compound & system & functional & remark & quadrupole coupling C_Q of ²H [MHz] & field-gradient asymmetry η \\
\hline
amorphous InGaO_x (In/Ga = 1/5) & H atom (neighbours Ga at 1.59 Å (which has 3 O), Ga at 2.09 Å (4 O); nearest O at 2.41 and 2.68 Å) at an O vacancy holding one H (charge +1; as H on metal; the missing O was bonded to 3 Ga; nearest metals Ga at 1.8 Å, Ga at 2.2 Å, Ga at 2.3 Å, Ga at 2.8 Å and Ga at 3.4 Å) & r2SCAN meta-GGA & such values missed their lab check, which had only other elements; a learned potential made the glass & 0.082 & 0.12 \\